Sr5Si4 (0 1 0) surface in No. 12, 7.2 Å thick film; DFT-r2SCAN; surface formation energy: 0.9 J/m²
Sc2FeSi2 in C2/m, (010) surface, 5.9 Å film; MACE-MPA-0 (machine-learned potential); surface formation energy: 1.9 J/m²